Simulation summary

TaKF$_{6}$ (space group R$\bar{3}$m, rhombohedral); r2SCAN0; formation energy -3.6 eV/atom